DFT results

Q: What does DD-PBE0 on HSE06 geometries give for a nitrogen-on-oxygen substitution next to a hafnium-on-aluminum substitution (N_O–Hf_Al) in alpha-Al2O3 (space group #167) (charge -1, spin 1/2, about C1 symmetry, nucleus: Al with 6 O at 1.81 to 1.99 Å, 3.58 Å from the atom with the most spin)?
A: The aluminum-27 nuclear quadrupole coupling eQV_zz/h is -4.38 MHz and the Voronoi atomic spin population ρ is 0.004 electrons.

Task: estimate the DD-PBE0 on HSE06 geometries result for a chromium-on-aluminum substitution (Cr_Al) in wurtzite AlN (charge +2, spin 1/2, about Cs symmetry, nucleus: Al with 4 N at 1.87 to 1.98 Å, 3.12 Å from the atom with the most spin).
Answer: aluminum-27 nuclear quadrupole coupling eQV_zz/h 9.34 MHz and Voronoi atomic spin population ρ 0.001 electrons